HISS gives the (010) surface of Sn6S2SeTe3 (space group C2/m) (6.4 Å film) (remark: doubtful: it includes the strain energy of another functional's geometry) a surface formation energy of 0.5 J m-2.